Simulation summary

At the r²SCAN level, Zr3Al3C5 (P63/mmc) (+2% biaxial strain in the (0001) plane) shows a density of states within about 0.4 eV of the Fermi energy of 0.090 states/eV per atom, a strain energy of 14.60 meV per atom and an average in-plane normal stress (+ tensile, − compressive) of 9.241 GPa. At the PW91 level, HfZrPdP (P21/m, No. 11) shows a calculated band gap of 0.00 eV.